Computed values

Within linear response in r²SCAN, trigonal Sc2TiN3 in P-3m1, trigonal (spin-orbit: if heavy) is found to have an electron-phonon coupling constant λ of 0.37.
Within r²SCAN+rVV10, the (111) surface of NaZn2Cr2O10H3 in C2/m (no spin) (remark: may be polar) is found to have a specific surface energy of 0.77 J/m².